Calculated properties

tetragonal TaCo₄Si₅ (P4/mmm), on the lattice of TaCo4Al5
functional: hybrid DFT (HSE06)
density of states within about 0.2 eV of the Fermi level: 0.217 states/eV per atom
spin polarisation near the Fermi level: 40.88 %
largest spin moment on one atom: 1.174 μB

monoclinic MgBeMn₂Te₄ (Cm)
functional: hybrid DFT (HSE06)
hole mass (harmonic mean over directions): 0.559 m_e
largest spin moment on one atom: 4.486 μB

tetragonal MgSc₃Pt₂ (P4/mmm)
functional: optB88-vdW
density of states within about 0.2 eV of the Fermi level: 0.759 states/eV per atom

Mg2SiSe4 (P-3m1)
functional: MACE-MPA-0 (machine-learned potential)
lowest optical phonon at the zone centre (negative if imaginary): 50.95 cm⁻¹

NaNdO2 (R-3m)
functional: SevenNet-l3i5 (machine-learned potential)
elastic constant C44: 25.03 GPa
Poisson's ratio (Hill average): 0.272
longitudinal speed of sound in a polycrystal: 4.888 km/s
transverse speed of sound in a polycrystal: 2.734 km/s
elastic Debye temperature: 361.2 K

Al2SbAsS6Se2 (P1)
functional: TASK
mean electron effective mass: 0.96 m_e

cubic K2SnCl6 (Fm-3m), -2.25% uniaxial strain along [110]
functional: DFT (PBEsol)
density: 2.817 g/cm³
mean distance to the nearest neighbour: 2.656 Å
shortest distance from Sn to its first shell of neighbours: 2.433 Å
longest distance from Sn to its first shell of neighbours: 2.443 Å
mean transverse strain: 0.610 %
observed: unstrained K2SnCl6 (Fm-3m): density 2.687 g/cm³ (specific gravity)

orthorhombic HfTi₃O₈ (Immm)
functional: hybrid DFT (HSE06)
volume: 10.9 Å³/atom

Cs5AuAs2 (R-3m)
functional: MACE-MPA-0 (machine-learned potential)
elastic constant C44: 3.00 GPa
Poisson's ratio (Hill average): 0.334
longitudinal speed of sound in a polycrystal: 2.190 km/s
transverse speed of sound in a polycrystal: 1.094 km/s
elastic Debye temperature: 105.9 K

monoclinic YbHOSe (P2₁/m)
functional: EV93
remark: doubtful
hole mass (harmonic mean over directions): 0.833 m_e

monoclinic KCaSbBr₂Cl₄ (C2)
functional: DFT (r2SCAN)
remark: doubtful
hole mass (harmonic mean over directions): 2.590 m_e

monoclinic Cu₄CoSn₂S₇ (C2)
functional: WC
remark: not the ground state
net magnetic moment: 0.21 μB/atom

Ti3C2Si (P63/mmc), +2% biaxial strain in the (10-10) plane
functional: HSEsol
density of states within about 0.4 eV of the Fermi level: 0.252 states/eV per atom
energy relative to the unstrained cell: 13.23 meV/atom
mean in-plane stress, positive in tension: 8.895 GPa

orthorhombic MnFe₅Pt₂ (Pmmm)
functional: BLYP
net magnetic moment: 2.25 μB/atom

SnO2 (Pbca)
functional: SevenNet-0 (machine-learned potential)
formation energy: -1.64 eV/atom
observed: SnO2 (tetragonal, P42/mnm): formation enthalpy -577.63 kJ/mol (298 K)

Co4PdPt (Cm)
functional: EAM (force field)
shear modulus (Hill average): 58.71 GPa
Young's modulus (Hill average): 160.3 GPa
Poisson's ratio (Hill average): 0.366
longitudinal speed of sound in a polycrystal: 4.807 km/s
transverse speed of sound in a polycrystal: 2.212 km/s
elastic Debye temperature: 320.6 K

Rh2CoNiAl4 (P4mm)
functional: HSE12
net magnetic moment: 0.18 μB/atom

tetragonal TiRhCo₂ (P4/mmm)
functional: AM05
density of states within about 0.2 eV of the Fermi level: 1.339 states/eV per atom
mean Fermi velocity: 2.599 10⁵ m/s

Ca2Ag8BiSb (P-4m2), +6.75% shear strain between [100] and [001]
functional: HISS
density of states within about 0.4 eV of the Fermi level: 0.303 states/eV per atom

triclinic C₁₀H₂F₄O₂S (P-1)
functional: evGW@r²SCAN
theoretical band gap: 6.13 eV

TlF, sheet
functional: HSEsol
electron affinity: 2.02 eV

rhombohedral InGa₆P₄As₃ (R3m)
functional: hybrid DFT (HSE06)
mean electron effective mass: 0.10 m_e

trigonal Cd₂Hg₂STe₃ (P3m1), +1% biaxial strain in the (0001) plane
functional: rev-vdW-DF2
energy relative to the unstrained cell: 1.364 meV/atom
mean in-plane stress, positive in tension: 0.648 GPa

trigonal Cs₂NaFeI₆ (P-3m1)
functional: LAK
net magnetic moment: 0.50 μB/atom